compound & case & theory & a$_{iso}$(¹⁴N) [MHz] & b(¹⁴N) in A∥ = a + 2b [MHz] & ¹⁴N nuclear quadrupole coupling constant [MHz] & site spin magnetisation (Voronoi-cell integration) [electrons] \\
\hline
β-Si$_3$N$_4$ & C-P pair (C$_{Si}$–P$_{Si}$), charge 0, spin 1/2, about C1 symmetry, nucleus: N with 1 C at 1.44 Å and 2 Si at 1.75 to 1.76 Å, 1.44 Å from the atom with the most spin & PBEsol on HSE06 geometries & -2.69 & 3.41 & -3.03 & 0.074 \\